DFT results

Compound  Case  Functional  Remark  Result
SiH2Cl2* dissociation to SiHCl2* + H* on the (112) face of Si-terminated tetragonal WSi2 carrying 4.0 N(CH3)2 per nm²  surface cell area 1.24 nm²  rev-vdW-DF2  not checked against measurements  reaction energy (each species adsorbed separately) -0.58 eV
amorphous Al2SiO5  reaction Al-O + NH3 → Al-NH2 + H-O of one molecule with one Al-O bond, mean over 2 typical bonds  r2SCAN+rVV10  this method missed its lab check on reaction energies; a learned potential made the glass; the search is unsure in glasses with a metal; at some sites the attacked bond doesn't fully break  reaction energy (from the free gas and the empty glass, negative if favourable) 1.89 eV